| Formula | Symmetry | Case | Method | Remark | E_surf [J/m²] |
|---|---|---|---|---|---|
| (100) SnHgS2 surface | P-1 | 11.2-Å-thick slab | HSE | doubtful: it includes the strain energy of another functional's geometry | 0.15 |